First-principles data

Zr5Zn (space group P4/mmm), (110) surface, 8.9 Å film by SG4 (remark: doubtful: it includes the strain energy of another functional's geometry) → surface energy 1.7 J/m²
monoclinic Hf$_{2}$TiC$_{2}$ (space group C2/m), (100)-oriented surface, t$_{film}$ = 9.5 Å by vdW-DF3-opt1 (remark: doubtful: it includes the strain energy of another functional's geometry) → surface energy 2.9 J/m²
Rh8Pd (space group I4/mmm), (110) surface, 11.4 Å film by r2SCAN+rVV10 (remark: doubtful: it includes the strain energy of another functional's geometry) → surface energy 3.1 J/m²
tetragonal Ti$_{2}$Co$_{2}$Pd (space group P4/mbm), (101)-oriented surface, t$_{film}$ = 7.9 Å by HSE06 (remark: doubtful: it includes the strain energy of another functional's geometry) → surface energy 2.4 J/m²